Simulation summary

r²SCAN gives Cl substituting for C (6-fold site) in rhombohedral Al4C3 [R-3m] (1 in 21) a lattice constant a of 3.378 Å, a lattice constant c of 25.14 Å, a mean distance from the doped site to its 6 nearest neighbours of 2.647 Å and a change in volume per atom of 3.217 %.
HSE gives a copper-on-magnesium substitution in Mg$_{3}$RhPd$_{2}$Ga$_{3}$ [P$\bar{6}$2m] (site fraction 1/9) a substitution energy of 0.83 eV.